First-principles data

| Formula | System | Theory | Remark | Zero-point energy [eV] |
|---|---|---|---|---|
| gaseous Hacac⁻ | doublet, anion of: acetylacetone (enol) | ωB97X-D3(BJ) | more diffuse functions might bind the anion more; the ion is at best metastable | 3.242 |